First-principles data

Formula	Symmetry	Functional	Remark	E$_{form}$ [eV per atom]
KAuC$_2$N$_2$	R-3, No. 148	LAK	doubtful: it includes the strain energy of another functional's geometry	-0.29
Cd$_2$I$_3$Cl	R-3m, No. 166	r2SCAN+D3(BJ)	doubtful: it includes the strain energy of another functional's geometry	-1.04
CrZrN$_2$Cl	F222, No. 22	GGA-PBEsol	-	-0.76
AuCuPdSn	P3m1, No. 156	GGA-PBEsol	-	-0.01
Ag$_3$Ti$_5$	Amm2, No. 38	GGA-PBEsol	-	-0.01
Li$_2$FeCoO$_4$	I-4m2, No. 119	GGA-PBEsol	-	-1.51
W$_4$MoN$_5$	P-6m2, No. 187	WC	doubtful: it includes the strain energy of another functional's geometry	-0.32
AlNbC2	P63mc	MACE-MPA-0+D3(BJ) (machine-learned potential)	-	0.20